First-principles data

C1 N1 Si1 W1 (P3m1, trigonal) by PBEsol → bulk modulus 262 GPa